Computed values

crystal; symmetry; case; method; density of states within about 0.2 eV of the Fermi level [states/eV per atom]
Mo₆Nb (101̄0); R3̄, No. 148; 3.4-Å-thick slab; HSE06 hybrid DFT; 0.911